First-principles data

We ran rev-vdW-DF2 on the transition state for diffusion of H into the TiN(100) surface (θ_H = 1.4 atoms/nm², between the lowest energy minima in the depth ranges 0–2.15 Å and 2.15–4.3 Å) and found that its frozen-host vibration frequency of the hydrogen atom for the softer of its two modes transverse to the path is 1746 1/cm and its vibrational wavenumber of H in the frozen host (upper of two modes normal to the path) is 2696 1/cm. When the transition state for diffusion of H into the Si-terminated C49-TiSi2(021) surface (axes a < c < b, the most weakly bound atom of an adsorbed layer of 9.8 H atoms/nm² (8 per cell), with the others left on the surface, between its most stable site on the surface and that up to 2.37 Å deep) is calculated with rev-vdW-DF2 (remark: the real surface would probably be partly covered by its own adatoms), the frozen-host vibration frequency of the hydrogen atom for the softer of its two modes transverse to the path is 1407 1/cm and the vibrational wavenumber of H in the frozen host (upper of two modes normal to the path) is 1594 1/cm. We ran rev-vdW-DF2 on subsurface interstitial H under the Si-terminated hexagonal MoSi2(10-11) surface (1.4 H atoms/nm², most stable site 2.15 to 4.3 Å deep) and found that its lowest of the three vibrational frequencies of H (host atoms fixed) is 773 1/cm, its ν$_{mid}$(H) (middle of 3 modes, fixed host) is 1130 1/cm and its vibrational wavenumber of H in the frozen host (highest of its three modes) is 1361 1/cm. We ran rev-vdW-DF2 on interstitial H in the Mo(111) subsurface (most stable subsurface site at depths of 2.15 to 4.3 Å, 1.9 H per nm²) and found that its lowest of the three vibrational frequencies of H (host atoms fixed) is 1012 1/cm, its ν$_{mid}$(H) (middle of 3 modes, fixed host) is 1472 1/cm and its vibrational wavenumber of H in the frozen host (highest of its three modes) is 1501 1/cm.